Within BLYP, the (100) surface of GaNbO4 in I-4m2 (3.8 Å film) is found to have an electron affinity χ of 3.7 eV.
Within DFT (PBEsol), a (010)-oriented surface of brookite titania (4.6 Å thick) is found to have an electron affinity χ of 4.7 eV. As measured, TiO2 (rutile, P42/mnm) has an electron affinity of 3.9 eV (approximate).
A 2D form of trigonal MoSeTe in P3m1 (layer count 3) was studied in rev-vdW-DF2 (remark: doubtful), where its electron affinity χ equals 4.6 eV.
Within PBEsol+U, the (010) surface of Ti2N2O in Cmc21 (6.1 Å film) is found to have an electron affinity χ of 2.1 eV.